Computed values

At the r2SCAN level, CsC8 (space group P6222) shows a mean Bader basin volume (Cs) of 46.8 Å³ and a mean Bader basin volume (C) of 10.0 Å³.

According to r2SCAN+rVV10, Ga$_{2}$CaTe$_{4}$ (space group #97) has a mean Bader basin volume (Ca) of 16.1 Å³, a mean Bader basin volume (Ga) of 16.2 Å³ and a mean Bader basin volume (Te) of 41.5 Å³.

According to r2SCAN, Sr2Ir4ZnSb3 (space group P-4m2) has a mean Bader basin volume (Sr) of 17.8 Å³, a mean Bader basin volume (Ir) of 24.6 Å³, a mean Bader basin volume (Zn) of 13.9 Å³ and a mean Bader basin volume (Sb) of 21.0 Å³.

According to r2SCAN, Ti2GeN (space group P63/mmc) has a mean Bader basin volume (Ti) of 9.4 Å³, a mean Bader basin volume (Ge) of 20.8 Å³ and a mean Bader basin volume (N) of 11.5 Å³.

According to r2SCAN, PdAgAs$_{2}$O$_{7}$ (space group #5) has a mean Bader basin volume (Ag) of 17.1 Å³, a mean Bader basin volume (Pd) of 13.1 Å³, a mean Bader basin volume (As) of 8.0 Å³ and a mean Bader basin volume (O) of 13.7 Å³.

According to r2SCAN, ordered MnTe$_{0.75}$Se$_{0.25}$ (space group #187) has a mean Bader basin volume (Mn) of 13.3 Å³, a mean Bader basin volume (Te) of 34.4 Å³ and a mean Bader basin volume (Se) of 29.7 Å³.

According to r2SCAN, Ag$_{2}$Mg$_{3}$Ba$_{2}$ (space group #12) has a mean Bader basin volume (Ba) of 31.2 Å³, a mean Bader basin volume (Mg) of 23.0 Å³ and a mean Bader basin volume (Ag) of 41.0 Å³.

At the r2SCAN level, Cu$_{2}$NiY$_{8}$ (space group #12) shows a mean Bader basin volume (Y) of 21.9 Å³, a mean Bader basin volume (Ni) of 38.4 Å³ and a mean Bader basin volume (Cu) of 35.1 Å³.